DFT results

1. MnBiSbTe4 (R3m): DFT (r2SCAN) (remark: doubtful: the gap is so narrow that the bands may be inverted) harmonic average of the effective mass of holes over crystal directions 0.059 m₀
2. Mg2CdZn3O6 (P3m1), neutral O-site vacancy (site 2 of 6), 48-atom supercell, elemental reference states: SevenNet-l3i5 (machine-learned potential) formation energy 3.86 eV